DFT results

- hydroxylated α-cristobalite SiO2(101) (single silanols, 4.9 OH/nm²), band of the O-H stretch of OH bonded to Hf and Si (one mode per cell) at the reacting site after the step O-HfCl3* + H2O → O-HfCl2(OH)* + HCl (earlier: HfCl4 binds at O-H and loses Cl as HCl), 1.6 nm² supercell: r²SCAN+rVV10 (remark: such values missed their lab check in r2SCAN+rVV10; the product may have lower forms) harmonic wavenumber 3700 cm-1, anharmonic wavenumber (Morse estimate) 3511 cm-1, harmonic wavenumber with D in place of H 2693 cm-1
- diamond cubic Si (Fd-3m), Au on Si's site next to B on Si's site, charge 0, Cs but nearly C3v symmetry, local vibrational mode: the 2nd highest of 2: PBEsol at r²SCAN's lattice (remark: the ground state's spin is unsure; another spin is lower in r2SCAN) harmonic wavenumber (64-site cell, one k-point) 632 cm-1
- bare (0001)-oriented β-Si3N4 surface, band of the N-C stretch of CH2 bonded to C and N (mixed with the N-C stretch of CH3 bonded to N; skeletal bend at Si bonded to four N; the highest in wavenumber of 3 such; one mode per cell) at the reacting site after the step Hf(NEtMe)4 → Hf(NEtMe)3* + NEtMe*, 1.5 nm² supercell: r²SCAN+rVV10 (remark: such values missed their lab check in r2SCAN+rVV10; the product may have lower forms) harmonic wavenumber 1193 cm-1, harmonic wavenumber with D in place of H 1181 cm-1
- hydroxylated m-HfO2(-111) with 2.3 terminal and 2.3 bridging OH groups per nm², band of the skeletal bend at S bonded to C and two Hf (mixed with the skeletal bend at Hf bonded to six O and S; skeletal bend at CH2 bonded to C and S; one mode per cell) at the reacting site after the step OH* + EtSH → SEt* + H2O, 1.3 nm² supercell: rev-vdW-DF2 (remark: such values missed their lab check in r2SCAN+rVV10; the product may have lower forms) harmonic wavenumber 361 cm-1